Calculated properties

interstitial C at the Σ17 (1 -5 5)/(-7 -1 1) asymmetric grain boundary (61.9°) in fluorite CoSi2, site no. 35 of 107 in order of increasing energy from a machine-learning potential, 0.99 solutes per nm²; RPBE (remark: not checked against measurements; it moved off that site as it relaxed; may depend on the cell's size); segregation energy relative to the most stable site in bulk CoSi2 (negative if bound): -0.12 eV